DFT results

We ran PBEsol+D3(BJ) on P at the C position in BaCF (C2/m, no. 12) (1 out of 8) and found that its net spin moment of the cell is 1 μB and its largest spin moment on one atom is 0.319 μB.